Calculated properties

Calculations on an aluminum–nitrogen defect pair ($\mathrm{Al_{Si}}$–$\mathrm{N_{O}}$) in hafnon (hafnium silicate) (charge +1, spin 1/2, about C1 symmetry, nucleus: Hf with 7 O at 2.01 to 2.43 Å and 1 N at 2.15 Å, 2.15 Å from the atom with the most spin) with DD-PBE0 on HSE06 geometries (remark: this charge is never the stable one; the isotropic part lacks core polarization) yield an isotropic hyperfine coupling constant of ¹⁷⁷Hf of -14.8 MHz and a dipolar ¹⁷⁷Hf hyperfine coupling constant T (A∥ = a$_{iso}$ + 2T) of -0.77 MHz.
With rev-vdW-DF2//r²SCAN+rVV10, we obtain for pyridine adsorbed on α-cristobalite SiO2(101) with 4.9 Cl per nm² (coverage 0.61 per nm², intact) (remark: not checked against measurements) an adsorption energy (negative if bound) of -0.33 eV.
With DFT-r2SCAN, we obtain for cubic ruthenium [Fm$\bar{3}$m, No. 225] (shear plane (111), shear direction [$\bar{1}$$\bar{1}$2], remaining stresses zero) (remark: past the first instability in r2SCAN) a normal strain ε$_{n}$ across the shear plane at γ = 10.5% of 0.5 %, a normal strain ε$_{n}$ across the shear plane at γ = 14% of 1.0 %, a normal strain ε$_{n}$ across the shear plane at γ = 17.5% of 1.6 %, a normal strain ε$_{n}$ across the shear plane at γ = 21% of 2.4 %, a normal strain ε$_{n}$ across the shear plane at γ = 24.5% of 3.4 % and a normal strain ε$_{n}$ across the shear plane at γ = 26.2% of 3.9 %.
With rev-vdW-DF2, we obtain for an ordered monolayer of the amine C12H27N (R-NH2 → RNH2*, R = dodecyl) on bare RuO2(110) (3.4 molecules per nm², 2 per cell) (remark: this kind of calculation missed its lab check; r2SCAN+rVV10's magnetism here may be an artefact; such tilts were far too large; without spin, though the layer may be magnetic) an average cant angle of the tails, measured from the surface normal of 55 deg.
With DFT-HSE06, we obtain for interstitial C near the nitrided SiO$_{2}$/4H-SiC(11$\bar{2}$0) interface (7.3 Å into 4H-SiC from interface 2, configuration with 1 C + 2 Si neighbours in the +2 state and 1 C + 3 Si in the -2 state) (remark: one site in one model; this method missed its lab check) a C$\bar{1}$3 A$_{iso}$ for the atom with the most unpaired spin in the 0 charge state of 17.6 MHz.
With DFT-r2SCAN, we obtain for an O atom (bonded to 2 Ga and 2 Zn; 3.82 Å from the defect) at an O vacancy holding one H (charge -1; as H on metal; the missing O was bonded to 4 Zn; nearest metals Zn at 1.7 Å, Zn at 2.0 Å, Zn at 2.3 Å, Zn at 2.7 Å and Zn at 3.3 Å) in amorphous GaZnO_x (Ga/Zn = 1/2) (remark: such values missed their lab check; a learned potential made the glass; it may ionize in a larger cell; metals trap two of the electrons, and in HSE06 such forms are almost never as stable as charge +1; includes a lasting rearrangement of the glass) an oxygen-17 quadrupolar coupling C_Q of 3.02 MHz and a η$_{Q}$ of 0.79.
With LAK on r²SCAN geometries, we obtain for an H atom (of a hydroxyl; nearest O at 0.974 and 1.77 Å; its O has Zn at 1.97 Å (which has 5 O), In at 2.18 Å (5 O)) at interstitial H (charge -1; as a hydroxyl; nearest metals Zn at 2.5 Å, In at 2.6 Å, In at 2.6 Å, In at 2.7 Å and In at 3.1 Å) in amorphous InZnO_x (In/Zn = 5/1) (remark: such values missed their lab check, which had only other elements; a learned potential made the glass; it may ionize in a larger cell; metals trap two of the electrons, and in HSE06 such forms are almost never as stable as charge +1; includes a lasting rearrangement of the glass) a ²H quadrupole coupling C_Q (eQV_zz/h) of 0.255 MHz and a η$_{Q}$ of 0.11.
Calculations on nitrogen-site phosphorus ($\mathrm{P_{N}}$) in beta-silicon nitride (charge-neutral, N site (Wyckoff 6h), off-center P in the optimized geometry) with HSE06 (partly with r²SCAN force constants) + T-matrix (remark: not checked against measurements; this method makes the pure crystal's conductivity far too high) yield a lowest resonance frequency of phonon scattering from scattering phase shifts, sharp and broad resonances alike of 4.9 THz.
With optB88-vdW//rev-vdW-DF2, we obtain for the reaction Mo((CH3)3CN)2Cl2* → Mo(CH3C(CH2)(CH3)N)((CH3)3CN)Cl2* + H* on Mo(110) precovered with 14.3 Zn per nm² (1.75 nm² cell) (remark: the same calculation in rev-vdW-DF2 missed its lab check on clean surfaces' barriers; the clean surface was searched harder than the layer) a transition-state energy relative to that on the clean surface, both referenced to the gas phase of 4.93 eV.
With DFT-HSE06, we obtain for Ti on Si's site next to interstitial O in 4H-SiC [P63mc] (4H polytype, charge +1, spin 1/2, on the quasi-cubic site of Si, about Cs symmetry, nucleus: O with 1 C at 1.37 Å, 1 Si at 1.69 Å and 1 Ti at 1.93 Å, part of the defect, 1.37 Å from the atom with the most spin) a p contribution to the site's PAW-sphere spin magnetisation of 0.039 electrons.
With r²SCAN+rVV10, we obtain for a top Sc atom (originally bonded to 6 F) carrying 1 NH3 on ScF$_{3}$(100) surface at a six-coordinate site (1.62 nm^2 surface supercell) (remark: a state may be metastable) a QTAIM charge of the Sc atom of 2.26 e, a total Bader charge on the ligands of 0.10 e, an outward movement of the Sc atom of -0.21 angstrom, a bond length from the Sc atom to its nearest bonded surface atom of 1.97 angstrom and a remaining surface coordination of the Sc atom, ligands excluded of 5.
Calculations on an O atom (bonded to 3 Ga; to 4 Ga without the defect; 2.90 Å from the defect) at an O vacancy (charge +2; the missing O was bonded to 4 Ga; nearest metals Ga at 2.0 Å, Ga at 2.1 Å, Ga at 2.5 Å, Ga at 2.7 Å and Ga at 3.1 Å) in amorphous Ga2O3 with DFT-r2SCAN (remark: not checked against measurements; a learned potential made the glass; without the cell's charged background, about 0.2 eV higher per unit of positive charge; with the core hole its sign may differ) yield an initial-state O 1s core-level shift (CLS) from the mean O binding energy in the defect-free film of -0.40 eV and an O 1s binding energy shift in the initial-state approximation, relative to the same atom without the defect of -0.43 eV.